PET-OMat-S (machine-learned potential) gives SSe4Sn4Sr [Immm] a ΔHf of -0.75 eV atom⁻¹.
PBEsol+SOC predicts that CuMnZn6 [P4/mmm] ((001)-plane biaxial strain: +1%) has a calculated bandgap energy of 0.00 eV.
DFT (PBEsol) predicts that BaLa2MgS5 [I4/mcm] (-2% [110] uniaxial strain) has a directional harmonic mean hole mass ⟨1/mh*⟩⁻¹ of 0.691 mₑ, an energy difference ΔE with respect to the unstrained lattice of 2.781 meV atom⁻¹ and a uniaxial stress σ (positive in tension) of -1.832 GPa.
DFT (r2SCAN) predicts that Hg2P4Sr3 [C2/m] ((010)-plane biaxial strain: +3%) has a mean atomic volume of 25.9 Å³ per atom.
DFT (PBEsol) predicts that As2FePdSr [F222] (+0.8% [001] uniaxial strain) has a N(E) within ~0.4 eV of EF of 0.581 states/eV per atom, a maximum local spin moment of 2.263 Bohr magnetons, an energy difference ΔE with respect to the unstrained lattice of 0.015 meV atom⁻¹ and a uniaxial stress σ (positive in tension) of 0.192 GPa.
DFT (PBEsol) predicts that CoPt2 [I4/mmm] (using the CoCu2 cell parameters) has a ⟨vF⟩ of 4.670 10⁵ m/s, a DOS spin polarization near EF of -6.38 % and a maximum local spin moment of 1.491 Bohr magnetons.
r2SCAN+D3(BJ) gives HfSe3 [Cmcm] (-0.5% biaxial strain in the (010) plane) a calculated smallest direct gap of 0.701 eV.
DFT (PBEsol) gives Mg3MoN3 [Cmcm] (+1.6% biaxial (001) strain at constant perpendicular cell length) a calculated bandgap energy of 0.00 eV.
PET-OMat-S (machine-learned potential) predicts that ordered Ta0.75Nb0.25C [Fmm2] (remark: without LO-TO splitting) has a highest phonon wavenumber at q = 0 (without LO–TO splitting) of 574 1/cm.
PET-MAD-S 1.6 (machine-learned potential) predicts that Au2MgS2Se2Si [C2] has a ΔHf of -0.59 eV atom⁻¹.
mBEEF gives ordered In0.8Ga0.2P0.8As0.2 [I-4m2] a calculated bandgap energy of 0.93 eV.
optB86b-vdW gives Fe4Ir2GaSi [P-4m2] a calculated bandgap energy of 0.00 eV.
SevenNet-0 (machine-learned potential) gives Al6Cu3Pt [P3m1] a c44 of 20.65 GPa, a Voigt-Reuss-Hill Poisson ratio ν_VRH of 0.415, a longitudinal wave velocity of the polycrystalline aggregate of 4.939 km/s, a speed of sound (shear waves, polycrystal) of 1.885 km/s and an elastic-constant Debye temperature TD of 256.4 K.
SCAN gives Co2B [P63/mmc] (remark: doubtful: it includes the strain energy of another functional's geometry) a ΔHf of -0.01 eV atom⁻¹.
hybrid DFT (HSE06) predicts that BaO3Pt [P6_322] (remark: doubtful) has an effective mass of electrons of 1.45 mₑ.
r2SCAN+SOC predicts that AlAuSc [P-62m] (using the ScAuIn cell parameters) has a calculated bandgap energy of 0.00 eV.